r2SCAN+D3(BJ) run on C₁₀H₁₄O₄Pt (#2) (remark: doubtful) finished: hole eff. mass (directional harmonic avg.) = 2.426 m_e
r2SCAN+D3(BJ) run on Al₃InS₄F₄ (#156) finished: hole eff. mass (directional harmonic avg.) = 2.153 m_e, GH = 17.07 GPa, Young's modulus (Voigt–Reuss–Hill average) = 44.37 GPa, elastic stiffness coefficient c11 = 93.82 GPa, elastic stiffness coefficient c12 = 38.03 GPa